Simulation summary

Q: What does r²SCAN+rVV10 on r²SCAN geometries give for cleavage along the (10-11) plane of Hf in P63/mmc (interlayer spacing 2.02 Å at the cleavage plane) (remark: not checked against measurements; r2SCAN probably overstates the clean faces' magnetism)?
A: The relaxed work of separation (both faces together, in the 1×1 cell) is 4.36 J/m², the rigid work of separation (both faces together, unrelaxed) is 4.48 J/m² and the peak traction (in rigid separation, estimated at r2SCAN's peak opening) is 19.3 GPa.

Task: estimate the r2SCAN result for cleavage on the (311) plane of Rh in Fm-3m (cut between atomic planes 1.15 Å apart) (remark: not checked against measurements; r2SCAN probably overstates the clean faces' magnetism).
Answer: relaxed work of separation (both faces together, in the 1×1 cell) 5.36 J/m², rigid work of separation (both faces together, unrelaxed) 5.57 J/m², peak traction (in rigid separation) 33.2 GPa, opening at the peak traction 0.54 Å and rigid work of separation per broken bond 0.59 eV

Task: estimate the PBEsol on rescaled r²SCAN geometries result for cleavage along the (01-12) plane of Sc in P63/mmc (interlayer spacing 1.29 Å at the cleavage plane) (remark: not checked against measurements).
Answer: relaxed work of separation (both faces together, in the 1×1 cell) 2.73 J/m², rigid work of separation (both faces together, unrelaxed) 2.86 J/m² and peak traction (in rigid separation, estimated at r2SCAN's peak opening) 11.6 GPa

Q: What does RPBE on rescaled r²SCAN geometries give for decohesion at a (100) layer of indium atoms substituting for copper in Cu in Fm-3m (3.92 In atoms/nm² (1 per 4 primitive surface cells), charge-neutral supercell, cleaved between atomic layers 1.79 Å apart) (remark: not checked against measurements)?
A: The relaxed work of separation (both faces together) is 1.891 J/m².

Q: What does r2SCAN give for cleavage on the (111) plane of HfN in Fm-3m (cut between atomic planes 1.31 Å apart, with N outermost on one side and Hf on the other) (remark: not checked against measurements; r2SCAN probably overstates the clean faces' magnetism)?
A: The relaxed work of separation (both faces together, in the 1×1 cell) is 5.37 J/m², the rigid work of separation (both faces together, unrelaxed) is 9.35 J/m², the peak traction (in rigid separation) is 56.5 GPa, the opening at the peak traction is 0.72 Å and the rigid work of separation per broken bond is 1.72 eV.

Task: estimate the r2SCAN result for cleavage along the (10-10) plane of ZnS in P63mc (WZ, layer spacing at cut 2.20 Å, both faces Zn–S terminated) (remark: not checked against measurements).
Answer: relaxed work of separation (both faces together, in the 1×1 cell) 1.004 J/m², rigid work of separation (both faces together, unrelaxed) 1.765 J/m², peak traction (in rigid separation) 12.9 GPa, opening at the peak traction 0.45 Å and rigid work of separation per broken bond 1.31 eV

Q: What does r²SCAN+rVV10 on r²SCAN geometries give for cleavage along the (111) plane of BP in F-43m (cleaved between atomic layers 1.96 Å apart, one surface B-terminated and the other P-terminated) (remark: not checked against measurements; may depend on the slab's thickness)?
A: The relaxed work of separation (both faces together, in the 1×1 cell) is 5.42 J/m² and the rigid work of separation (both faces together, unrelaxed) is 6.09 J/m².

Task: estimate the r2SCAN result for cleavage along the (110) plane of BN in F-43m (cleavage plane with 1.28 Å layer spacing, identical B,N terminations, 2.55 × 7.22 Å reconstructed surface cell) (remark: not checked against measurements).
Answer: relaxed work of separation (both faces together, for the lowest structure found in r2SCAN) 5.37 J/m²

Q: What does r²SCAN+rVV10 on r²SCAN geometries give for cleavage along the (100) plane of Ge in Fd-3m (interlayer spacing 1.42 Å at the cleavage plane) (remark: not checked against measurements)?
A: The relaxed work of separation (both faces together, in the 1×1 cell) is 3.49 J/m², the rigid work of separation (both faces together, unrelaxed) is 3.72 J/m² and the peak traction (in rigid separation, estimated at r2SCAN's peak opening) is 25.0 GPa.

Task: estimate the HSE06 on r²SCAN geometries result for cleavage along the (111) plane of CdSe in F-43m (stepped cut, 8.67 Å × 8.67 Å cell with a cell angle of 60°) (remark: not checked against measurements; may depend on the slab's thickness).
Answer: relaxed work of separation (both faces together, for the lowest structure found in r2SCAN) 0.891 J/m²

Task: estimate the r2SCAN result for cleavage along the (110) plane of SrO in Fm-3m (separated between two adjacent mixed Sr–O layers, originally 1.82 Å apart) (remark: not checked against measurements).
Answer: relaxed work of separation (both faces together, in the 1×1 cell) 2.65 J/m², rigid work of separation (both faces together, unrelaxed) 3.02 J/m², peak traction (in rigid separation) 16.8 GPa, opening at the peak traction 0.68 Å and rigid work of separation per broken bond 0.89 eV

Q: What does r2SCAN give for decohesion at a (111) layer of tungsten atoms substituting for iridium in Ir in Fm-3m (3.91 W atoms/nm² (1 per 4 primitive surface cells), charge-neutral supercell, cleaved between atomic layers 2.22 Å apart) (remark: not checked against measurements)?
A: The relaxed work of separation (both faces together) is 5.32 J/m².

Q: What does PBEsol on rescaled r²SCAN geometries give for cleavage on the (110) plane of BaZrO3 in Pm-3m (cubic perovskite structure, a cut that shares one atomic plane's atoms between the two sides, with O outermost on both sides) (remark: not checked against measurements)?
A: The relaxed work of separation (both faces together, in the 1×1 cell) is 2.58 J/m².

Task: estimate the r2SCAN result for cleavage on the (01-12) plane of TaN in P-6m2 (WC-type structure, cut between atomic planes 0.42 Å apart, with N outermost on one side and Ta on the other, reconstructed in a cell of 2.94 × 11.69 Å) (remark: not checked against measurements; r2SCAN probably overstates the clean faces' magnetism).
Answer: relaxed work of separation (both faces together, for the lowest structure found in r2SCAN) 6.45 J/m²

Task: estimate the RPBE on rescaled r²SCAN geometries result for cleavage along the (111) plane of CoAl in Pm-3m (cleaved between atomic layers 0.81 Å apart, one surface Al-terminated and the other Co-terminated) (remark: not checked against measurements).
Answer: relaxed work of separation (both faces together, in the 1×1 cell) 4.96 J/m²

Task: estimate the r²SCAN+rVV10 on r²SCAN geometries result for cleavage along the (100) plane of TiSi2 in Cmcm (C49 structure (a < c < b), atoms of the cut plane divided between the halves, one face ending in 1 Ti and 1 Si per cell, the other in 1 Ti and 3 Si per cell) (remark: not checked against measurements; r2SCAN probably overstates the clean faces' magnetism).
Answer: relaxed work of separation (both faces together, in the 1×1 cell) 4.59 J/m²

Q: What does HSE06 on r²SCAN geometries give for cleavage along the (01-12) plane of LiTaO3 in R3c (LiNbO3-type lattice, fracture surfaces ending in Li and O respectively, their top layers 1.03 Å apart in the bulk) (remark: not checked against measurements; may depend on the slab's thickness)?
A: The relaxed work of separation (both faces together, in the 1×1 cell) is 2.02 J/m².

Q: What does RPBE on rescaled r²SCAN geometries give for cleavage along the (110) plane of Au in Fm-3m (interlayer spacing 1.46 Å at the cleavage plane) (remark: not checked against measurements)?
A: The relaxed work of separation (both faces together, in the 1×1 cell) is 1.364 J/m², the rigid work of separation (both faces together, unrelaxed) is 1.457 J/m² and the peak traction (in rigid separation, estimated at r2SCAN's peak opening) is 10.3 GPa.

Q: What does r2SCAN give for cleavage along the (110) plane of HfC in Fm-3m (separated between two adjacent mixed Hf–C layers, originally 1.64 Å apart) (remark: not checked against measurements)?
A: The relaxed work of separation (both faces together, in the 1×1 cell) is 7.76 J/m², the rigid work of separation (both faces together, unrelaxed) is 8.42 J/m², the peak traction (in rigid separation) is 50.6 GPa, the opening at the peak traction is 0.6 Å and the rigid work of separation per broken bond is 2.00 eV.

Task: estimate the PBEsol on rescaled r²SCAN geometries result for decohesion at a (100) layer of calcium atoms substituting for molybdenum in Mo in Im-3m (2.52 Ca atoms/nm² (1 per 4 primitive surface cells), charge-neutral supercell, cleaved between atomic layers 1.58 Å apart) (remark: not checked against measurements; may be of another magnetic state).
Answer: relaxed work of separation (both faces together) 5.23 J/m²

Task: estimate the HSE06 on r²SCAN geometries result for cleavage along the (111) plane of SrTiO3 in Pm-3m (cubic perovskite, one atomic plane's atoms partitioned between the two cleaved sides, outermost O on one side and Sr plus O on the other) (remark: not checked against measurements; in r2SCAN the structure is unstable, or nearly so, even before it's strained; may depend on the slab's thickness).
Answer: relaxed work of separation (both faces together, in the 1×1 cell) 3.01 J/m²